Simulation summary

r2SCAN meta-GGA run on ScHf3Si4 (012) surface (space group No. 6), terminated by 2 Si over 2 Hf finished: vacuum work function = 4.21 eV
HSE06 hybrid DFT run on monoclinic HfO2 (space group P21/c), In on Hf's site next to Y on Hf's site (remark: the host may rearrange around In_Hf–Y_Hf(0)) finished: binding energy (neutral defects, isolated defects minus complex) = 1.15 eV